At the PBEsol level, the (11-20) surface of CoCu2Al (R3m) (6.5 Å film) shows an electronic density of states near the Fermi level (within about 0.2 eV) of 0.687 states/eV per atom, a spin polarisation of the electronic states near the Fermi level of -40.71 % and a highest spin moment of any atom of 1.536 μB.
According to HSE06, Ag at the Cu position (Ag(Cu)) in CuO (copper monoxide) (#131) (1 in 16) has an energy of substitution of 0.8 eV.
According to HSE06, a (010) slab of titanium sulfide Ti3S (#63) (9.2 Å film) (remark: doubtful: it includes the strain energy of another functional's geometry) has an E_surf of 2.3 J/m².
At the r²SCAN level, the intermetallic Hf3PtCu2Zn3 (10-10) surface (#189) (11.8 Å film) shows a theoretical band gap of 0.0 eV.
According to r²SCAN, SrO2 (strontium dioxide) (#63) has a lattice constant a of 5.152 Å, a cell length b of 8.271 Å and a unit cell dimension c of 4.893 Å.
According to PET-OMat-S (machine-learned potential), Ga at the Al position (Ga(Al)) (site 1 of 5) in intermetallic MgLa2Al7 (#115) (1 in 28) has an energy of substitution of -0.1 eV.
According to r²SCAN, a (110) slab of hafnium zirconium carbide Hf2ZrC3 (#139) (9.3 Å film) has an E_surf of 1.8 J/m².
According to HSE06, the tetragonal sodium tetrahydroaluminate (101) surface (13.5 Å film) has a conduction band minimum below the vacuum level of 0.9 eV.